Simulation summary

* CaMgS2 (R-3m, No. 166): r2SCAN+rVV10 total magnetic moment per atom 0.00 Bohr magnetons per atom
* BaPd2SbAs (I4/mmm, No. 139): r2SCAN total magnetic moment per atom 0.00 Bohr magnetons per atom
* Na2BaGeO4 (I-42m, No. 121): r2SCAN total magnetic moment per atom 0.00 Bohr magnetons per atom
* RbNaO (P4/nmm, No. 129): r2SCAN total magnetic moment per atom 0.00 Bohr magnetons per atom